First-principles data

Compound & Symmetry & System & Theory & Remark & Result \\
\hline
F-terminated Si(110) with one F per top-layer Si atom & - & etch step (*Si)SiF3 + F(g) → *Si• + SiF4(g) (F• breaking the last Si-Si back bond; once the site has reacted with 2 F2), periodic surface cell, 1.25 nm² in area & r2SCAN+rVV10 & - & zero-point correction to the reaction energy (from the separated reactants to the separated products) 0.04 eV \\
gas-phase reaction VF3 → VF2 + F & - & - & a collision-limit estimate on ωB97M(2)//PBE0-D3(BJ) & not checked against measurements & log10 of an upper bound on the high-pressure rate constant in s⁻¹ (200 °C) -39.2; log10 of an upper bound on the high-pressure rate constant in s⁻¹ (300 °C) -29.6; log10 of an upper bound on the high-pressure rate constant in s⁻¹ (400 °C) -22.8 \\
Cu & Fm-3m & cleavage through a sheet of Be on Cu sites in the (111) plane, 4.52 Be per nm² or 1 per 4 primitive cells of the plane, neutral cell, cut between atomic planes 2.06 Å apart, with Be in the crystal before cleaving & r2SCAN & - & Bader charge of Be 1.15 e; shortest Be-Cu distance 2.476 Å; expansion normal to the sheet -0.06 Å \\
tetragonal (P42/nmc) HfO2 with Sc on 12.5% of the cation sites and Ta on 12.5% of the cation sites & - & stress-free, one quasi-random Hf24Sc4Ta4O64 cell & r2SCAN & the same calculation in r2SCAN+rVV10 missed its lab check; the tetragonal cell is distorted, and is tetragonal only on average & mean static permittivity (at fixed strain) 37.5; lowest principal static permittivity (at fixed strain) 18.1; middle principal static permittivity (at fixed strain) 41.2; highest principal static permittivity (at fixed strain) 53.2 \\
dissociation of an isolated SbCl$_{3}$(PH$_{3}$) molecule into SbCl$_{2}$(PH$_{3}$) and Cl⁻ upon capture of a free electron & - & - & r2SCAN-D4//ωB97X-D3(BJ) & not checked against measurements & thermochemical threshold energy at 0 K -0.17 eV \\
an isolated pair of neutral Al and Mn atoms & - & lowest electronic state found, head-on collision, by centre-of-mass energy & scalar-relativistic r2SCAN & not checked against measurements & distance of closest approach (at 1000 eV) 0.4351 Å; distance of closest approach (at 3000 eV) 0.2866 Å \\
unsupported 2-cation-layer (100) slab cleaved from ferroelectric o-HfO$_{2}$ (Pca21) & - & polar along c, both faces bare & PBEsol on r2SCAN+rVV10 geometries & not checked against measurements; the film left that phase as it relaxed, and what it became depends on the search & excess energy per surface area (mean of both faces, relative to the crystal) 1.409 J/m²; energy relative to the bulk monoclinic (P21/c) phase 1170.8 meV per cation; magnitude of the difference between its faces' vacuum levels 0.00 eV \\
clean (110) facet of Mo & - & reaction MoO2Cl2 → MoO2Cl* + Cl* at a full inhibitor layer of ethanethiol (bound by EtSH → C2H5S* + ½ H2; 5.9 per nm²), less one molecule per cell,, supercell area 1.54 nm², p$_{gas}$ = 10 Pa & transition-state theory on rev-vdW-DF2//r2SCAN+rVV10 & not checked against measurements; from a constrained structure, not a true saddle; the adsorbed precursor is ionized, so this holds only at about one per cell; the rate leaves out the wait in a deeper state, so may be far too fast; the top may be a constrained point on the way into the layer; with estimated vibrations & log10 of the net rate per site in s⁻¹, ignoring competing reactions (250 °C) 4.2; log10 of the net rate per site in s⁻¹, ignoring competing reactions (400 °C) 4.0; log10 of the net rate per site in s⁻¹, ignoring competing reactions (550 °C) 3.5 \\
gallium arsenide (GaAs) & F$\bar{4}$3m, #216 & periodically ordered alloy containing 1 Y_Ga per 8 Ga lattice sites, F$\bar{4}$3m Ga$_{7}$YAs$_{8}$ cell, zero net charge, [111] tensile loading, transverse and shear stresses relaxed & r2SCAN & - & true tensile stress (at 13.8% tensile strain) 8.20 GPa; true tensile stress (at 15% tensile strain) 7.14 GPa \\
uncovered (0001) face of cobalt & - & O atom (bonded to H and C, and to Co of the surface) of intact adsorbed iPrOH, areal coverage of 1.19 per square nanometer & r2SCAN on r2SCAN+rVV10 geometries & the hole is probably overscreened in this small cell & Bader charge of O (with the core hole, counting its charge) -0.83 e; adsorbate's gain of Bader electrons with the core hole (which overstates the charge transfer) 0.39 \\
a-Al$_{2}$O$_{3}$ with a surface OH coverage of 7.2 per nm² & - & bis(tert-butylimido)bis(dimethylamido)molybdenum adsorbed on a full inhibitor layer of acetylacetone (enol) (bound by Hacac + OH* → C5H7O2* + H2O; 3.6 per nm²), 1.11 nm² of surface per supercell & r2SCAN+rVV10 & crowded by its periodic images; one patch of a glass that a learned potential made; the slab has a lower form & shortest distance from the molecule's H to an inhibitor's H 2.21 Å; height of the precursor's Mo above the undisturbed layer's top heavy atom 3.5 Å; net Bader charge of the adsorbed molecule 0.00 e \\
wurtzite gallium nitride & P6$_{3}$mc, #186 & H interstitial defect neighboring a Ga monovacancy, charge 0, spin 1, about Cs symmetry, nucleus: N with 3 Ga at 1.93 to 1.94 Å, with the most spin, mean of 2 alike & HSE06 & - & isotropic ¹⁴N hyperfine coupling a 17.4 MHz; axial ¹⁴N hyperfine coupling b (A∥ = a + 2b) 18.8 MHz; quadrupole coupling eQVzz/h of ¹⁴N 4.21 MHz; field-gradient asymmetry η 0.04; net spin on the atom (in its Voronoi cell) 0.827 electrons; net s spin on the atom (in its PAW sphere) 0.023 electrons \\